{"formula": "Sc2HfZr3Al6", "sg": "Imm2", "case": "Imm2 order with 67% unlike pairs", "xc": "r²SCAN", "volume [Å³ per atom]": 19}
{"formula": "Cd2MgF6", "sg": "P-31m", "xc": "PBEsol", "bulk modulus [GPa]": 86}